Calculated properties

L10 PtFe in P4/mmm was studied in PW91, where its calculated band gap equals 0.0 eV.

Within PBE+D3, an ultrathin sheet of GaS (gallium monosulfide) (2L, θ = 180°, S atop Ga) is found to have a calculated band gap of 2.1 eV.

Within HSE03, ordered Cd₀.₅Hg₀.₅As₂ in P222₁ (2/2 SL) is found to have a calculated band gap of 0.0 eV.

Within PW91, In₂AlBN₄ in P3m1 (1/1 SL) is found to have a calculated band gap of 0.6 eV.

Within HSE03, GeSiO4 in P21 is found to have a calculated band gap of 5.6 eV.

PdPtGeSi in Pmn21 (2 + 2 superlattice) was studied in PBEsol, where its calculated band gap equals 0.0 eV.

SiGeN₂O in Cm (1/1 SL) was studied in PBEsol0, where its calculated band gap equals 5.6 eV.

Within PBEsol, AuNiPdSn in P3m1 is found to have a calculated band gap of 0.0 eV.